monoclinic CdSnO$_{3}$ in Cm, monoclinic / GGA-PBEsol / min. NN distance for Sn: 1.993 Å